Simulation summary

Calculations on an ordered monolayer of the amine C6H7N (R-NH2 → RNH2*, R = phenyl) on pristine (111) facet of Cu with rev-vdW-DF2 (remark: this kind of calculation missed its lab check; at one density or more, not every molecule is bonded to the surface) yield a packing density with the lowest energy per molecule among 3.64, 4.55 and 5.21 of 3.64 molecules/nm².